Simulation summary

We ran PBE on a (11-20)-oriented surface of hcp Os (12.4 Å thick layer) and found that its surface formation energy is 4.1 J m⁻².
We ran LDA on the (100) surface of BeAgGaS3 (P-1) (9.7 Å film) and found that its surface formation energy is 1.0 J m⁻².
When a (0 1 0)-oriented surface of CoGeNiSi (Pmn2_1) (10.5 Å thick layer) is calculated with PBE (remark: doubtful: it includes the strain energy of another functional's geometry), the surface formation energy is 2.0 J m⁻².
We ran PBE on a (0 0 1)-oriented surface of CdClS2Sb (Pnma) (19.2 Å thick layer) and found that its surface formation energy is 0.2 J m⁻².
We ran LDA on a (1 0 0)-oriented surface of Al5As6Ga (C2/m) (13.4 Å thick layer) (remark: doubtful: it includes the strain energy of another functional's geometry) and found that its surface formation energy is 0.8 J m⁻².
We ran PET-OMAD-S (machine-learned potential) on a (1 0 0)-oriented surface of Co3O6Pd2Pt (C2/m) (4.9 Å thick layer) and found that its surface formation energy is 1.9 J m⁻².
We ran r²SCAN on the (010) surface of NiSi (Pmmn) (6.5 Å film) (remark: doubtful: it includes the strain energy of another functional's geometry) and found that its surface formation energy is 1.8 J m⁻².
When a (1 0 1)-oriented surface of CuAl2-type NiTa2 (9.6 Å thick layer) is calculated with PET-OMat-S (machine-learned potential), the surface formation energy is 2.6 J m⁻².
When the (010) surface of FeB-type TiSi (Pnma) (3.6 Å film) is calculated with LDA (remark: doubtful: it includes the strain energy of another functional's geometry), the surface formation energy is 2.4 J m⁻².
We ran non-SCC DFTB (tight binding) on a (11-20)-oriented surface of C3Si5 (R3m) (7.9 Å thick layer) and found that its surface formation energy is 1.3 J m⁻².
When a (1 1 0)-oriented surface of rock-salt InN (Fm-3m) (8.2 Å thick layer) is calculated with optB86b-vdW (remark: doubtful: it includes the strain energy of another functional's geometry), the surface formation energy is 1.8 J m⁻².
When a (10-10)-oriented surface of MnTe2Zn (P-3m1) (10.7 Å thick layer) is calculated with MACE-MPA-0 (machine-learned potential), the surface formation energy is 0.2 J m⁻².
When a (0 1 0)-oriented surface of MgO2Zn (Cmmm) (3.9 Å thick layer) is calculated with PBEsol, the surface formation energy is 3.3 J m⁻².
When a (0 0 1)-oriented surface of η-AuSn4 (Ccce) (13.3 Å thick layer) is calculated with PBEsol, the surface formation energy is 0.7 J m⁻².
When the (110) surface of TiAg (P4/nmm) (6.0 Å film) is calculated with SevenNet-l3i5 (machine-learned potential), the surface formation energy is 1.2 J m⁻².
When a (1 0 0)-oriented surface of FeNi (C2/m) (16.2 Å thick layer) is calculated with MACE-MPA-0 (machine-learned potential), the surface formation energy is 2.2 J m⁻².